Calculated properties

When a sheet of GeSSe (in-plane uniaxial ε = -1.2%, ⊥ shortest lattice translation) is calculated with r²SCAN, the energy relative to the unstrained cell is 1.655 meV/atom and the uniaxial stress, positive in tension is -1.057 N/m.

When InN₄Sc₂Y [I4̄m2, #119] (under biaxial strain of +2.4% in the (110) plane) is calculated with GGA-PBE (remark: doubtful), the energy relative to the unstrained cell is 16.38 meV/atom.

When zinc-blende SZn [F4̄3m, #216] (under biaxial strain of +0.75% in the (110) plane) is calculated with PET-OMat-S (machine-learned potential), the energy relative to the unstrained cell is 0.980 meV/atom and the mean in-plane stress, positive in tension is 1.016 GPa.

When Ag₂GeS₄Zn [I4̄, #82] (under biaxial strain of +1.5% in the (001) plane) is calculated with DFT-LDA, the energy relative to the unstrained cell is 1.823 meV/atom and the mean in-plane stress, positive in tension is 1.023 GPa.

We ran vdW-DF-C09 on CaCdS₃Zn [P3m1, #156] (+2% biaxial strain parallel to (0001), zero out-of-plane strain) and found that its energy relative to the unstrained cell is 7.129 meV/atom and its mean in-plane stress, positive in tension is 2.221 GPa.

When MgO₆Zn₅ [Cm, #8] (+2.4% [100] uniaxial strain) is calculated with MACE-MPA-0+D3(BJ) (machine-learned potential), the energy relative to the unstrained cell is 2.468 meV/atom and the uniaxial stress, positive in tension is 2.744 GPa.

We ran GFN1-xTB (tight binding) on Ge5Si3 [P3m1] (+1.2% uniaxial strain along [1-100]) and found that its energy relative to the unstrained cell is 1.071 meV/atom and its uniaxial stress, positive in tension is 1.225 GPa.

We ran PET-OMat-S (machine-learned potential) on C₅Si₅SnTa [P3, #143] (+3% [112̄0] uniaxial strain) and found that its energy relative to the unstrained cell is 7.957 meV/atom and its uniaxial stress, positive in tension is 6.681 GPa.

When CNbTa [P3m1, #156] (under biaxial strain of +4.5% in the (101̄0) plane) is calculated with RPBE, the energy relative to the unstrained cell is 70.17 meV/atom and the mean in-plane stress, positive in tension is 16.55 GPa.

We ran EAM (force field) on purple plague (Al₂Au) [Fm3̄m, #225] (+1.6% [001] uniaxial strain) and found that its energy relative to the unstrained cell is -0.667 meV/atom and its uniaxial stress, positive in tension is -0.677 GPa.

When BiLi₂NbO₆ [R3, #146] (+1% [0001] uniaxial strain) is calculated with MACE-MPA-0 (machine-learned potential), the energy relative to the unstrained cell is 0.443 meV/atom and the uniaxial stress, positive in tension is 1.150 GPa.

When CdS₅Sn₄ [I4/mmm, #139] (under biaxial strain of -0.75% in the (001) plane) is calculated with MACE-MPA-0 (machine-learned potential), the energy relative to the unstrained cell is 0.854 meV/atom and the mean in-plane stress, positive in tension is -0.713 GPa.

We ran PET-OMat-S (machine-learned potential) on AlGa₄InSb₆ [Cm, #8] (under biaxial strain of -3% in the (001) plane) and found that its energy relative to the unstrained cell is 14.55 meV/atom and its mean in-plane stress, positive in tension is -2.563 GPa.

When NaCl-type BrCs (under biaxial strain of -3% in the (001) plane) is calculated with MACE-MPA-0 (machine-learned potential), the energy relative to the unstrained cell is 8.276 meV/atom and the mean in-plane stress, positive in tension is -1.001 GPa.

We ran GGA-PBE on tetragonal HfO₂ (under biaxial strain of -0.5% in the (001) plane) and found that its energy relative to the unstrained cell is 1.101 meV/atom and its mean in-plane stress, positive in tension is -2.895 GPa.

We ran PET-MAD-S 1.6 (machine-learned potential) on ordered Si₀.₅Ge₀.₅ [Ama2, #40] (uniaxial strain ∥ [100]: +1.6%, transverse dimensions constant) and found that its energy relative to the unstrained cell is 2.452 meV/atom and its uniaxial stress, positive in tension is 2.261 GPa.

When Au2In6Sn [P-3m1] (-1.2% biaxial strain in the (0001) plane) is calculated with SevenNet-0 (machine-learned potential), the energy relative to the unstrained cell is 0.659 meV/atom and the mean in-plane stress, positive in tension is -0.307 GPa.

When B1 ClLi (under biaxial strain of +0.8% in the (110) plane) is calculated with PET-OMAD-S (machine-learned potential), the energy relative to the unstrained cell is 0.471 meV/atom and the mean in-plane stress, positive in tension is 0.563 GPa.

When CdTe (under biaxial strain of +3% in the (111) plane) is calculated with bond-order (force field), the energy relative to the unstrained cell is 12.88 meV/atom and the mean in-plane stress, positive in tension is 1.973 GPa.

We ran GGA-PBE on Ge2Si3C5 [P3m1] (-1.5% biaxial strain in the (0001) plane) and found that its energy relative to the unstrained cell is 8.919 meV/atom and its mean in-plane stress, positive in tension is -8.614 GPa.

We ran MACE-MPA-0 (machine-learned potential) on TiRuO4 [P-421m] (+1% biaxial strain in the (100) plane) and found that its energy relative to the unstrained cell is 1.151 meV/atom and its mean in-plane stress, positive in tension is 1.705 GPa.

We ran CHGNet 0.3.0 (machine-learned potential) on a sheet of NiO (in-plane uniaxial ε = +0.8%, ⊥ shortest lattice translation) and found that its energy relative to the unstrained cell is 0.168 meV/atom and its uniaxial stress, positive in tension is 0.399 N/m.

We ran MACE-MPA-0 (machine-learned potential) on Cd2SiMoO7 [Cm] (-1% uniaxial strain along [010]) and found that its energy relative to the unstrained cell is 0.234 meV/atom and its uniaxial stress, positive in tension is -0.522 GPa.

When InGaSSe [P-6m2] (+0.75% biaxial strain in the (0001) plane) is calculated with r2SCAN+D4, the energy relative to the unstrained cell is 0.959 meV/atom and the mean in-plane stress, positive in tension is 0.790 GPa.